Li3Cr2VO6 (C2/m) by r2SCAN+U (remark: the magnetic order is undecided) → maximum local moment m_max 2.42 μB, saturation magnetization 0.44 T
Pd14AgSb (P4/mmm) by r²SCAN → magnetization M 0.00 μB per atom
In2GaP3 (I-4m2), (100) surface by r²SCAN → specific surface energy 0.75 J/m2
CNGS (Ca3Ga3NbSi2O14) by r²SCAN → magnetization M 0.00 μB per atom
Mg3ZnTe4 (I-42m) by HSE06 → E_f -0.93 eV atom⁻¹
Fe5Si2B (I4/mcm) by PBEsol → Wulff-averaged surface energy 2.507 J/m2, Wulff area ratio A_{hkl}/A_total for the dominant form 33 %, equilibrium morphology flatness 1.17, elongation ratio of the Wulff shape 1, sphericity of the equilibrium crystal shape 0.97, E_f of a 5 nm nanoparticle -0.213 eV atom⁻¹
YZnPO (R-3m) by r²SCAN → electronic part of the relative permittivity at the r²SCAN level 7.65
zinc-blende CdS (100) surface by r2SCAN+rVV10 → specific surface energy 0.74 J/m2